First-principles data

When an O atom (bonded to 1 In, 1 Ga and 1 Zn; 3.43 Å from the defect) at interstitial H (charge -1; as a hydroxyl; nearest metals Zn at 2.1 Å, Ga at 2.3 Å, Ga at 2.5 Å, In at 2.9 Å and In at 3.2 Å) in amorphous InGaZnO4 cooled from the melt at 270 K/ps is calculated with r²SCAN (remark: not checked against measurements; a learned potential made the glass; metals trap two of the electrons, and in HSE06 such forms are almost never as stable as charge +1; includes a lasting rearrangement of the glass; without the cell's charged background, about 0.2 eV higher per unit of positive charge; with the core hole its sign may differ), the initial-state O 1s core-level shift (CLS) from the mean O binding energy in the defect-free film is -0.31 eV and the initial-state ΔBE(O 1s) vs. the same atom without the defect is -0.76 eV.